Relaxed structures from a DFT study of gaseous SbCl3(SMe2); name: trichloro(dimethyl sulfide)antimony

They can include metastable forms and fragments. An ion may have rearranged or come apart. Learned potentials proposed many of the starting structures.

The neutral form of SbCl3(SMe2) (2 C, 3 Cl, 6 H, 1 S and 1 Sb atoms, singlet), relaxed in ωB97X-D3(BJ):
13
pbc="F F F"
Sb -1.7 -1.601 -0.704
Cl -3.814 -2.621 -0.444
Cl -0.75 -2.79 1.062
Cl -2.319 0.314 0.489
C 0.697 1.289 -1.284
S 1.023 -0.31 -0.537
C 1.212 0.166 1.181
H -0.189 1.754 -0.83
H 1.57 1.949 -1.174
H 0.514 1.122 -2.355
H 2.071 0.842 1.294
H 1.393 -0.755 1.751
H 0.293 0.643 1.55

The cation of SbCl3(SMe2) (2 C, 3 Cl, 6 H, 1 S and 1 Sb atoms, charge +1, doublet), relaxed in ωB97X-D3(BJ):
13
pbc="F F F"
Sb -2.596 -2.284 -0.414
Cl -2.704 -1.442 1.729
Cl -0.486 -3.225 -0.21
Cl -1.787 -0.257 -1.371
C 1.029 1.556 -1.112
S 0.987 -0.138 -0.586
C 0.646 0.01 1.148
H 0.139 2.09 -0.75
H 1.94 2.016 -0.696
H 1.074 1.564 -2.209
H 1.491 0.54 1.618
H 0.552 -1.004 1.557
H -0.286 0.575 1.297

The anion of SbCl3(SMe2) (2 C, 3 Cl, 6 H, 1 S and 1 Sb atoms, charge -1, doublet), relaxed in ωB97X-D3(BJ):
13
pbc="F F F"
Sb -1.685 -1.605 -0.244
Cl -3.265 -2.95 0.964
Cl 0.129 -3.455 -0.176
Cl -3.149 0.543 -0.016
C 0.209 1.85 -0.676
S 0.899 0.24 -1.075
C 1.576 -0.207 0.526
H -0.589 1.755 0.074
H 0.994 2.54 -0.33
H -0.243 2.248 -1.595
H 2.414 0.453 0.8
H 1.918 -1.248 0.45
H 0.791 -0.164 1.297

The neutral form of SbCl2(SMe2) (2 C, 2 Cl, 6 H, 1 S and 1 Sb atoms, doublet), relaxed in ωB97X-D3(BJ):
12
pbc="F F F"
Sb -1.112 -2.273 -0.941
Cl 1.202 -1.891 -0.988
Cl -0.946 -4.461 -1.823
C 0.019 1.533 -0.83
S -1.026 0.623 0.314
C 0.139 0.372 1.66
H 0.335 2.477 -0.384
H 0.886 0.936 -1.11
H -0.577 1.743 -1.719
H 1.007 -0.188 1.312
H -0.374 -0.201 2.433
H 0.448 1.331 2.076

The cation of SbCl2(SMe2) (2 C, 2 Cl, 6 H, 1 S and 1 Sb atoms, charge +1, singlet), relaxed in ωB97X-D3(BJ):
12
pbc="F F F"
Sb -0.632 -1.748 -1.521
Cl 1.651 -1.677 -1.273
Cl -1.12 -3.156 0.216
C -0.023 1.517 -0.872
S -0.986 0.264 -0.01
C 0.033 -0.083 1.429
H -0.028 2.415 -0.255
H 0.995 1.169 -1.039
H -0.524 1.731 -1.816
H 1.041 -0.36 1.125
H -0.446 -0.893 1.977
H 0.039 0.821 2.038

The anion of SbCl2(SMe2) (2 C, 2 Cl, 6 H, 1 S and 1 Sb atoms, charge -1, singlet), relaxed in ωB97X-D3(BJ):
12
pbc="F F F"
Sb -0.941 -1.261 2.647
Cl 1.094 0.084 2.59
Cl 0 -3.189 1.499
C -0.541 1.707 -0.418
S 0.16 0.889 -1.862
C 0.513 -0.717 -1.124
H -0.824 2.718 -0.716
H -1.418 1.166 -0.062
H 0.19 1.748 0.39
H 0.969 -1.341 -1.895
H 1.199 -0.613 -0.284
H -0.4 -1.19 -0.766
